Formula, Symmetry, Functional, Bulk modulus K [GPa]
cubic CoNi3Si8, "Pm-3m, cubic", r2SCAN, 177